First-principles data

CaHfF6 in P-31c was studied in r2SCAN meta-GGA, where its theoretical density equals 4.08 g/cm3. monoclinic TmMn6GaGe5 in Cm, No. 8 was studied in r2SCAN meta-GGA, where its volume per atom equals 15.4 Å³ per atom. K2Li4S3 in I4/mmm was studied in r²SCAN+rVV10, where its total magnetic moment per atom equals 0.00 Bohr magnetons per atom. NaSn2IrS6 in C2/m was studied in DFT (PBE), where its calculated band-gap energy equals 1.48 eV. LaLuIr4P4 in P4/mmm was studied in r2SCAN meta-GGA, where its total magnetic moment per atom equals 0.00 Bohr magnetons per atom. Ba2AgTa3O10 in C2/m was studied in r²SCAN+rVV10, where its theoretical density equals 7.73 g/cm3 and its cohesive energy equals 6.80 eV/atom. Within r²SCAN+rVV10, K2Tl8Se5 in C2 is found to have a rigidity modulus of 11 GPa and an E of 27 GPa. monoclinic MgFe3O2(PO4)2 in P2_1/c, No. 14 was studied in r²SCAN+U, where its largest atomic magnetic moment equals 3.90 μ_B, its μ0M equals 0.00 T and its energy change from FM to the most stable non-FM ordering equals -89 meV per magnetic atom. monoclinic Ag5(HF2)2F8 in C2/m, No. 12 was studied in r2SCAN meta-GGA (remark: the magnetic order is undecided), where its largest atomic magnetic moment equals 0.57 μ_B, its μ0M equals 0.05 T and its energy change from FM to the most stable non-FM ordering equals -20 meV per magnetic atom. tetragonal CsGaF4 in I4_1/amd, No. 141 was studied in HSE06 hybrid DFT, where its ΔHf equals -2.85 eV/atom. Within r2SCAN meta-GGA, hexagonal Ba3Zn2AlSi3 in P-62m, No. 189 is found to have a ΔHf of -0.47 eV/atom. Within HSE06 hybrid DFT, rhombohedral Hf2As3PS4 in R3m, No. 160 is found to have a calculated band-gap energy of 0.34 eV. orthorhombic LiRe2N4 in Pnnm, No. 58 was studied in r2SCAN meta-GGA, where its volume per atom equals 10.6 Å³ per atom. alpha-LiAlO2 in R-3m, No. 166 (element: Li) was studied in r²SCAN, harmonic, where its single-axis r.m.s. atomic displacement √⟨u²⟩ of Li at T = 298 K (r2SCAN meta-GGA) equals 0.105 angstrom. Within r²SCAN+U, orthorhombic Cr3O8 in Pnnm, No. 58 (element: Li) is found to have a mean binding energy of lithium in the interstices of 4.90 eV/atom, an average Li insertion potential vs. Li metal of 4.90 V, a volume expansion upon Li insertion of -8.7 %, a number of Li atoms inserted per formula unit of 1 and an energy of the Li-filled structure relative to competing phases of -13 meV atom⁻¹. Within DFT (PBE), orthorhombic Rb2ZrSe3 in Cmc2_1, No. 36 is found to have a volume per atom of 36.0 Å³ per atom. K2RuF6 in P-3m1 was studied in r²SCAN+rVV10, where its ΔHf equals -2.63 eV/atom. Within r²SCAN+rVV10, tetragonal FeCoPt2 in P4/mmm, No. 123 is found to have a largest atomic magnetic moment of 3.26 μ_B and a magnitude of the spin polarization at the Fermi level of 55 %. Within HSE06 with spin-orbit coupling, rhombohedral K3Au3P2 in R-3m, No. 166 is found to have a difference between the direct and fundamental band gaps (HSE06+SOC) of 0.00 eV and a spin–orbit lowering of the HSE06 gap Eg of 0.24 eV. Within r²SCAN+U, VReCl6 in Pmn21 is found to have a largest atomic magnetic moment of 2.24 μ_B, a μ0M of 0.00 T and an energy change from FM to the most stable non-FM ordering of -144 meV per magnetic atom. Within DFT (PBE), tetragonal Rb2Na8O5 in I4/mmm, No. 139 is found to have a rigidity modulus of 21.4 GPa and an E of 54 GPa. Within DFT (PBE), monoclinic Li2Ca2(CO3)3 in Cm, No. 8 is found to have a ΔHf of -2.10 eV/atom. orthorhombic LiGe2N3 in Cmc2_1, No. 36 was studied in DFT (PBE), where its volume per atom equals 11.4 Å³ per atom. CoAs2O6 in P-31m was studied in PBEsol+U+V (U and V by linear response), where its largest magnetic moment on any atom calculated with PBEsol+U+V equals 2.68 μ_B. orthorhombic K2PbO3 in Cmc2_1, No. 36 was studied in DFT (PBE), where its ΔHf equals -1.22 eV/atom. Within r²SCAN, on the structure from r²SCAN, rhombohedral Ca2BN2(N3) in R-3m, No. 166 is found to have a r2SCAN electronic dielectric constant ε∞ of 3.23. Within a fit to the RPA's screening (on r²SCAN's bands), ZnGa2GeAs4 in I-4 is found to have a screening parameter μ of 1.20 Å⁻¹. Within r2SCAN meta-GGA, tetragonal Gd2Cu2Cd in P4/mbm, No. 127 is found to have a ΔHf of -0.26 eV/atom. orthorhombic LaNiMn2O6 in Immm, No. 71 was studied in r2SCAN meta-GGA, where its largest atomic magnetic moment equals 2.88 μ_B, its μ0M equals 0.00 T, its magnitude of the spin polarization at the Fermi level equals 0.0 % and its energy change from FM to the most stable non-FM ordering equals -27 meV per magnetic atom. Within r2SCAN meta-GGA, K6Cu2O5 in C2/m (remark: the magnetic order is undecided) is found to have a largest atomic magnetic moment of 0.53 μ_B, a μ0M of 0.00 T and an energy change from FM to the most stable non-FM ordering of -1 meV per magnetic atom. tetragonal LaAgOS in P4/nmm, No. 129 was studied in r²SCANh, where its ΔHf equals -2.27 eV/atom. monoclinic CoP2 in P2_1/c, No. 14 was studied in DFT (PBE), where its volume per atom equals 13.1 Å³ per atom.